Simulation summary

(2×1) Si(100) with H on every dimer atom, one each, after 5.1 nm⁻² of the H is displaced by I, removal of one surface atom as SiI2(g), simulation cell with a 1.18 nm² cross-section parallel to the surface
functional: r2SCAN+rVV10
remark: not checked against measurements; an upper bound
ΔE<sub>rem</sub> (minimum over sites found, any ligands supplied by the surface): 5.82 eV

wurtzite ZnO alloyed with Na and Ga at 16.7% and 16.7% of the cation sites, respectively, stress-free, Zn<sub>32</sub>Na<sub>8</sub>Ga<sub>8</sub>O<sub>48</sub> SQS supercell, one configuration, monodomain
functional: HSE06
remark: not checked against measurements
elastic stiffness constant C<sub>11</sub>: 169 GPa
elastic stiffness constant C<sub>12</sub>: 91 GPa
elastic stiffness constant C<sub>13</sub>: 79 GPa
elastic stiffness constant C<sub>33</sub>: 162 GPa
elastic stiffness constant C<sub>44</sub>: 39 GPa

gaseous SiPhCl3⁻, doublet, anion of: trichloro(phenyl)silane
functional: ωB97X-D3(BJ)
centre-to-ligand Si–C distance: 1.901 Å
shortest centre–ligand Si–Cl bond distance: 2.118 Å
largest Si–Cl separation between centre and ligand: 2.270 Å
smallest carbon–silicon–chlorine angle: 97 °
max. bond angle C-Si-Cl: 104 °
smallest angle subtended at silicon by two bonded chlorine atoms: 96 °

gas-phase ion-pair formation e⁻ + Sn(NMe2)3 → Sn(NMe2)2⁺ + NMe2⁻ + e⁻
functional: B2GP-PLYP-D3(BJ)//ωB97X-D3(BJ)
remark: not checked against measurements
thermochemical threshold E<sub>th</sub>(0 K): 7.39 eV

hydrogenated silicon nitride glass (SiN:H, H atomic fraction 20%) represented by Si<sub>44</sub>N<sub>62</sub>H<sub>26</sub>, reaction Si-H + H2 → Si-H + H2 of one molecule with one Si-H bond, local environment of one 1.49 Å bond selected for an energetically low transition state: target Si linked to 1 H and 3 N, outgoing H to 1 Si
functional: PBE0-D3(BJ) on r2SCAN+rVV10 geometries
remark: not checked against measurements; the glass is a bond-switching model
E(pre-reaction complex) − E(empty glass) − E(free molecule): -0.10 eV

CH<sub>3</sub>CNHCH<sub>3</sub>(ads) → CH<sub>3</sub>CNHCH<sub>2</sub>(ads) + H(ads) on the Rh(111) surface
functional: harmonic transition-state theory on r2SCAN+rVV10//rev-vdW-DF2
remark: the same calculation in rev-vdW-DF2 missed its lab check on barriers; the slab's lower magnetic state isn't used
log10 of the forward rate constant in s⁻¹ at 200 °C: 5.5
log10 of the forward rate constant in s⁻¹ at 300 °C: 6.7
log10 of the forward rate constant in s⁻¹ at 400 °C: 7.6
log10 of the site-normalized backward rate constant in s⁻¹ at unit coverages, 300 °C: 5.5

Si<sub>30</sub>B<sub>8</sub>O<sub>72</sub> model of borosilicate glass with four B for every 15 Si, reaction B-O + NH3 → B-NH2 + H-O of one molecule with one B-O bond, search over bonds of this kind, lowest result
functional: r2SCAN on r2SCAN+rVV10 geometries
remark: the same calculation in r2SCAN+rVV10 missed its lab check on reaction energies; the glass is a bond-switching model
reaction energy relative to the gas-phase molecule and the pristine glass (negative = exothermic): -0.47 eV

baddeleyite (ZrO<sub>2</sub>), O–O complex (O<sub>i</sub>–O<sub>i</sub>), charge +1, spin 1/2, about C1 symmetry, nucleus: Zr with 8 O at 2.10 to 2.28 Å, 2.22 Å from the atom with the most spin
functional: PBEsol on HSE06 geometries
net unpaired spin inside the atomic Voronoi polyhedron: -0.009 electrons

F-doped Σ3 (111)[1-10] symmetric tilt grain boundary of fcc Ir, substituting for Ir in the grain-boundary plane, one solute per 0.77 nm² of GB area
functional: r²SCAN
remark: this method missed its lab check
E<sub>seg</sub> vs. substitutional solute in bulk Ir (E<sub>seg</sub> < 0: segregation favored): -0.30 eV

a free-standing (-201) film of 6 cation layers cut from β (C2/m) Ga2O3, indexed on a 12.2 × 3.0 × 5.8 Å cell, 2×1 cell, with 1 H2O taken up on each face per 45 Å² cell
functional: r2SCAN+rVV10
remark: not checked against measurements; sensitive to the arrangement of H; the k-mesh can miss a band edge
EA (bulk band edge, mean of both faces): 4.84 eV

electron ionization of gaseous W(CO)<sub>2</sub>(NH<sub>3</sub>) with neutral loss of W(CO)(NH<sub>3</sub>) to leave CO⁺ and 2 free electrons
functional: r2SCAN-D4//ωB97X-D3(BJ)
remark: not checked against measurements
thermochemical threshold E<sub>th</sub>(0 K): 16.69 eV

Si-terminated fluorite NiSi2(111) with one surface Ni vacancy per cell, as-cut spacing of 0.78 Å from the top layer to the (Ni) layer below, A = 151 Å² per surface cell
functional: LAK + Boltzmann transport
remark: the same calculation in r2SCAN missed its lab check on pure metals
diffuse scattering fraction 1 - p (0 for specular scattering): 0.582
thickness-normalised excess resistivity Δρ·d for one surface of a thick film: 18.23 μΩ cm nm
diffuse-scattering cross-section of a single defect: 10.8 Å²
resistivity-thickness product increment from surface defects, per unit areal density (1 nm⁻²), referenced to the clean surface: 3.38 μΩ cm nm

amorphous In-Zn-O with In:Zn = 1:3, O atom (bonded to 4 Zn; 1.65 Å from the defect) at interstitial H (charge +1; as a hydroxyl; nearest metals Zn at 2.3 Å, Zn at 2.4 Å, Zn at 2.4 Å, Zn at 2.6 Å and Zn at 2.6 Å)
functional: r²SCAN
remark: such values missed their lab check; a learned potential made the glass
¹⁷O quadrupolar coupling constant C_Q: 1.58 MHz
EFG tensor asymmetry: 0.73

the (33-62)[1-100] symmetric tilt grain boundary in hcp Ru
functional: r2SCAN + Landauer transport
remark: this method missed its lab check
area-specific resistance: 0.550 fΩ m²
mean electron reflectance: 45.7 %
area-normalised Landauer conductance, G/A: 0.8309 ×10¹⁵ S/m²

La-for-Ti substitution in a monoclinic HfO<sub>2</sub>(010) stack with TiN(001) electrodes on both sides and 3.7 extra O per nm², in the interfacial atomic layer of the electrode at interface 1, 5 N and 1 O nearest neighbours, areal density 9.4×10¹³ cm⁻²
functional: HSE06
remark: one site in one model
Bader charge of the La atom: 1.94 e

GaP (#186), inversion domain boundary described by Holt's model, with (10-10) boundary plane,, with a lateral rigid-body shift off the ideal structure, periodically repeated every 30 Å
functional: TASK on r2SCAN geometries
remark: not checked against measurements
computed energy gap E<sub>g</sub> of the pristine crystal (no fault): 2.324 eV

gas-phase electron-impact dissociative ionization SiHCl<sub>2</sub>I + e⁻ → H⁺ + SiCl<sub>2</sub>I + 2e⁻
functional: CCSD(T)//ωB97X-D3(BJ)
remark: not checked against measurements
thermochemical threshold E<sub>th</sub>(0 K): 17.39 eV

gaseous Sb(NMe2)2, name: bis(dimethylamido)antimony
functional: ωB97X-D3(BJ)
Hirshfeld charge on Sb: 0.26 e
Hirshfeld charge per dimethylamido ligand: -0.13 e
Hirshfeld spin density on Sb: 0.76
spin population on each dimethylamido group from Hirshfeld partitioning: 0.12

CH-for-S substitution in a suspended 2H-WS<sub>2</sub> monolayer
functional: r2SCAN+rVV10 with spin–orbit coupling
remark: a carrier spreads over the cell; such values missed their lab check
ε(-1/0) − E<sub>v</sub>: 0.44 eV
E<sub>c</sub> − ε(-1/0): 1.27 eV
(0/-1) charge transition level relative to the vacuum level: -5.28 eV

m-Hf<sub>0.5</sub>Zr<sub>0.5</sub>O<sub>2</sub> (-111) slab in vacuum (P21/c, 3 cation layers), alternating Hf and Zr planes, 4 H<sub>2</sub>O adsorbed per 44 Å² cell on each surface
functional: HSE06 on r2SCAN+rVV10 geometries
remark: not checked against measurements; some molecules are loosely bound and turn easily; sensitive to the arrangement of H
vacuum-level difference ΔE<sub>vac</sub> between the two sides (absolute value): 0.02 eV
ΔIP vs. bare film (bulk VBM reference, mean of both surfaces): -1.62 eV

aqueous conversion of [WO(O2)(OH)2(H2O)2] (distorted pentagonal bipyramidal, singlet, ligand bound by 2 O) to [WO(O2)(OH)2] (square pyramidal, singlet, ligand bound by 2 O), balanced by liquid water; ligand, in any protonation state: peroxide
functional: ωB97M-V/SMD//B3LYP-D4 with no outer waters
remark: not checked against measurements
ΔG° at 25 °C: 11.0 kJ/mol

protolytic equilibrium [Cu(C<sub>3</sub>H<sub>3</sub>O<sub>4</sub>)(H<sub>2</sub>O)<sub>2</sub>] ⇌ [Cu(C<sub>3</sub>H<sub>2</sub>O<sub>4</sub>)(H<sub>2</sub>O)<sub>2</sub>]⁻ + H⁺ in aqueous medium, ligand, in any protonation state: malonate
functional: ωB97M-V/C-PCM//B3LYP-D4 with no outer waters and a literature proton hydration energy
remark: the same calculation in ωB97M-V/SMD missed its lab check
−log₁₀ K<sub>a</sub> (T = 25 °C): 10.1

Lu-substituted wurtzite GaN (4.17% cation-site substitution), zero pressure, single Ga<sub>46</sub>Lu<sub>2</sub>N<sub>48</sub> SQS realization, uniform (no nucleation or domain walls) switching through the layered hexagonal structure
functional: r2SCAN+rVV10
remark: not checked against measurements
ferroelectric switching barrier: 454.3 meV per formula unit
ΔE(reversed − initial), same dopant site occupancy: 0.0 meV per formula unit
½ΔP on switching, c-axis component: 131.8 μC/cm²

acetone adsorbed on hydroxylated monoclinic HfO2(-111), with 2.3 terminal OH and 2.3 bridging OH per nm², adsorbed without dissociation, 0.76/nm²
functional: r2SCAN+rVV10
remark: a bond of the surface opens
deformation energy of the surface: 1.54 eV
molecular deformation energy on adsorption: 1.68 eV
interaction term of the adsorption energy, with adsorbate and surface in their deformed geometries: -4.56 eV
ΔE<sub>c</sub>,nl on adsorption (nonlocal dispersion term): -0.35 eV

an interstitial O2 molecule in amorphous In2O3, at a site beside a void where it rests at charge 0 as a triplet O2 molecule, with O bonded to no metal, and O bonded to no metal
functional: HSE06
remark: a learned potential made the glass; not checked against measurements, and a related check on crystals missed; one site in one model
E<sub>c</sub> − ε(-1/0): -0.44 eV

C<sub>2</sub>H<sub>5</sub>* + O* → C<sub>2</sub>H<sub>4</sub>* + OH* step on the (110) surface of W
functional: non-spin-polarized r2SCAN+rVV10//rev-vdW-DF2
remark: the same calculation in rev-vdW-DF2 missed its lab check; these minima needn't be the lowest
activation barrier of the forward step, referenced to the local minimum just before the saddle point: 1.395 eV
reverse reaction barrier, E<sub>b</sub>,rev, from the minimum reached by downhill relaxation from the TS to the product side: 0.498 eV

the gas-phase dissociation SiHF⁻ → SiF⁻ + H
functional: ωB97M-V//ωB97X-D3(BJ)
remark: not checked against measurements
ΔE of dissociation at 0 K: 3.06 eV

displacement of 2 H<sub>2</sub>O from aqueous [Ru(H<sub>2</sub>O)<sub>6</sub>]³⁺ by one C<sub>7</sub>H<sub>4</sub>O<sub>3</sub>²⁻ ion to form [Ru(C<sub>7</sub>H<sub>4</sub>O<sub>3</sub>)(H<sub>2</sub>O)<sub>4</sub>]⁺, ligand, in any protonation state: salicylate
functional: ωB97M-V/C-PCM//B3LYP-D4 with no outer waters
remark: the same calculation in ωB97M-V/SMD missed its lab check
log K for binding at 25 °C: 55.2

Pt atom occupying an Ti site in amorphous TiN, site average
functional: r²SCAN
remark: a learned potential made the glass
QTAIM charge of Pt: -0.28 e
volume of the Bader basin of Pt: 19.9 Å³
μ(Pt): 0.0 μB
d<sub>min</sub>(Pt–X), X = any neighbouring atom: 2.01 Å

(100)-cut slab of B1-MgO (Fm-3m) with 8 cationic layers and vacuum on both sides, 2×2 cell, with 2 × (O replaced by 2 F) on each face per 35 Å² cell
functional: PBEsol on r2SCAN+rVV10 geometries
remark: not checked against measurements
E<sub>surf</sub> (mean of both faces, relative to the crystal and free HF and H2O at 0 K): -0.43 J/m2
energy relative to the bulk rock salt (Fm-3m) phase and free HF and H2O at 0 K: -58.9 meV per cation
ΔE<sub>rxn</sub> per O exchanged for 2 F (clean-slab reference, HF consumed, H<sub>2</sub>O formed, negative if favored): -1.566 eV
vacuum-level difference ΔE<sub>vac</sub> between the two sides (absolute value): 0.01 eV

the gas-phase dissociative electron attachment e⁻ + SiMe2(nBu) → SiMe2⁻ + nBu
functional: CCSD(T)//ωB97X-D3(BJ)
remark: not checked against measurements
thermochemical threshold E<sub>th</sub>(0 K): 2.08 eV

Mg(C<sub>6</sub>H<sub>13</sub>N)(C<sub>5</sub>H<sub>5</sub>)<sub>2</sub> (solid, SMILES for C<sub>6</sub>H<sub>13</sub>N: NC<sub>1</sub>CCCCC<sub>1</sub>), molecular crystal in the P21/c structure, primitive cell of 8 formula units
functional: r2SCAN+rVV10//rev-vdW-DF2
remark: the same calculation in rev-vdW-DF2 missed its lab check on differences between like compounds; the molecule's bonding changes as it leaves the crystal
magnitude of the static lattice energy (vibrations neglected): 142.6 kJ/mol
ΔH<sub>sub</sub>(298 K) estimated as ΔE<sub>static</sub> − 2RT: 137.7 kJ/mol